First-principles data

| Compound | Space group | Case | Theory | Remark | Result |
|---|---|---|---|---|---|
| LuNi5 | P6/mmm | - | DFT (r2SCAN) | - | formation energy -0.31 eV per atom |
| Mo2Ni2W | #107 | - | DFT (r2SCAN) | - | volume 13.6 Å³ per atom |
| Mo4Ag3 | Fmmm | - | DFT-PBEsol | without LO-TO splitting | highest zone-center phonon frequency 227 cm⁻¹ |
| CaO6PPd | #149 | - | hybrid DFT (HSE06) | - | calculated band gap 0.00 eV |
| Ge2NbNi | #129 | magnetic moments reversed on every other (110) plane | DFT (r2SCAN) | - | net magnetic moment 0.00 μB per atom |
| Co3Nb | #139 | - | DFT (LDA) | - | volume 11.4 Å³ per atom |
| S8Ta9 | #1 | - | DFT (r2SCAN) | - | volume 17.9 Å³ per atom |
| FeNi9Zn2 | #123 | under 7.5 GPa pressure | DFT-PBEsol | - | volume 10.4 Å³ per atom |